DFT results

According to rVV10, BeHg2Zn2Se5 in I-4m2 has a mean atomic volume of 25.0 Å³/atom.

According to r2SCAN, NaVOBr3Cl in P1, No. 1 (remark: doubtful: it includes the strain energy of another functional's geometry) has an enthalpy of formation of -1.57 eV per atom.